Simulation summary

At the GGA-PBEsol level, Al5P2As2Sb in Imm2 shows an electron effective mass m* of 0.35 m₀.
At the HSE06+D3(BJ) level, Ga2In2S3Te in P3m1 shows an electron effective mass m* of 0.19 m₀.
At the GGA-PBEsol level, AuAlS2 in I-42d shows an electron effective mass m* of 0.14 m₀.
At the r²SCAN level, Al2Bi2SrO7 in R32 shows an electron effective mass m* of 0.87 m₀.
At the LDA (VWN) level, CsAcSe2 in P63/mmc shows an electron effective mass m* of 0.55 m₀.
According to EV93, HfTi2SiC4 in P3m1 has an electron effective mass m* of 0.71 m₀.
At the GGA-PBEsol level, AuCsClF2 in C2/m (remark: doubtful) shows an electron effective mass m* of 5.77 m₀.
According to r²SCAN+D3(BJ)-ATM, NaAl2BiO6 in R3 has an electron effective mass m* of 0.40 m₀.
According to mTASK, Cd2Pb2SSe3 in Pm has an electron effective mass m* of 0.21 m₀.
According to mBJ, AuLiH2 in R-3m has an electron effective mass m* of 0.17 m₀.
According to LDA, Al2CuAgSe4 in I-42m has an electron effective mass m* of 0.10 m₀.
According to r²SCAN, SnCdPb2S4 in R-3m (remark: doubtful) has an electron effective mass m* of 0.19 m₀.